Simulation summary

We ran r2SCAN meta-GGA on Mg9La16Y2 (Cm) (far pair) and found that its density of states within about 0.4 eV of the Fermi level is 1.154 states/eV per atom and its interaction energy of the pair (negative for attraction) is -0.028 eV.